{"compound": "rhombohedral CaAgF3", "space_group": "#161", "system": "neutral copper interstitial, 30-atom host supercell", "method": "r2SCAN", "largest displacement magnitude among host-lattice atoms [Å]": 0.879}
{"compound": "MgNbCo2", "space_group": "Fm-3m", "system": "(110) surface, 10.6 Å film", "method": "HSE06", "near-Fermi-level density of states (DOS, window half-width ≈ 0.2 eV) [states/eV per atom]": 0.446, "spin polarization near the Fermi level [%]": 7.16, "largest single-site spin moment (m_max) [Bohr magnetons]": 1.742}
{"compound": "Li2TlCl3", "system": "(010) film, about 8 Å thick (on the ordered crystal's own axes)", "method": "optB88-vdW", "EA [eV]": 3.2}
{"compound": "PdNi4In", "space_group": "F-43m", "system": "Al substituting for In, 1 in 4", "method": "r2SCAN", "energy of substitution [eV]": -0.6}